When Pd4Pt in I4/m is calculated with r²SCAN, the formation enthalpy is -0.02 eV per atom.
We ran r²SCAN on Sr3Pt3Zn in Cmcm and found that its formation enthalpy is -0.85 eV per atom.
When Ca1 F8 Li2 Nb1 in No. 82 is calculated with r²SCAN, the formation enthalpy is -3.52 eV per atom.
We ran r2SCAN+U on Co1 F6 Na1 in No. 166 and found that its formation enthalpy is -1.87 eV per atom.
When PaUSb4 in P4mm is calculated with r2SCAN+rVV10, the formation enthalpy is -0.58 eV per atom.
When Hf2 Ru1 Zn1 in No. 123 is calculated with r²SCAN, the formation enthalpy is -0.49 eV per atom.
We ran r2SCAN+rVV10 on PbTiO3 in P21/m and found that its formation enthalpy is -2.51 eV per atom. Experiment gives PbTiO3 (distorted CaTiO3 type, P4mm) a formation enthalpy of -286.5 kcal/mol, or -2.485 eV/atom (298 K).
When Ga1 In2 Pd1 Pt2 Zr3 in No. 38 is calculated with r²SCAN, the formation enthalpy is -0.91 eV per atom.